Simulation summary

Within r2SCAN, Al2Rh4MgSc [P4/mmm] is found to have a scandium 3d occupation number per atom of 1.8, an occupied Sc 3d band centre relative to EF of -2.81 eV, a rhodium 4d occupation number per atom of 8.5, an occupied Rh 4d band centre relative to EF of -2.58 eV, an aluminum 3p occupation number per atom of 2.2 and an occupied Al 3p band centre relative to EF of -3.41 eV.
Within r2SCAN+rVV10, Co(CH4N2S)2(SCN)2 [P-1] is found to have a cobalt 3d occupation number per atom of 7.3, an occupied Co 3d band center relative to the valence band maximum of -2.18 eV, a carbon 2p occupation number per atom of 2.0, an occupied C 2p band center relative to the valence band maximum of -5.53 eV, a nitrogen 2p occupation number per atom of 4.0 and an occupied N 2p band center relative to the valence band maximum of -5.84 eV.
Within r2SCAN+rVV10, C16H15ClN2OS [P-1] is found to have a nitrogen 2p occupation number per atom of 3.6, an occupied N 2p band center relative to the valence band maximum of -6.29 eV, a sulfur 3p occupation number per atom of 4.4, an occupied S 3p band center relative to the valence band maximum of -1.34 eV, a chlorine 3p occupation number per atom of 5.1 and an occupied Cl 3p band center relative to the valence band maximum of -3.40 eV.
Within r2SCAN, ordered RuGe0.5Si0.5 [P4/mmm] is found to have a ruthenium 4d occupation number per atom of 7.5, an occupied Ru 4d band centre relative to EF of -3.33 eV, a germanium 4s occupation number per atom of 1.3, an occupied Ge 4s band centre relative to EF of -10.09 eV, a germanium 4p occupation number per atom of 2.5 and an occupied Ge 4p band centre relative to EF of -5.38 eV.